Simulation summary

We ran r2SCAN meta-GGA on an O atom (bonded to 1 In, 1 Ga and 2 Zn at 1.82 to 2.43 Å) in amorphous InGaZnO4 (a-InGaZnO4) (defect-free, melt-quenched sample 3) (remark: such values missed their lab check; a learned potential made the glass) and found that its ¹⁷O quadrupole coupling constant (C_Q) is 3.95 MHz and its asymmetry parameter η of the electric field gradient tensor is 0.68.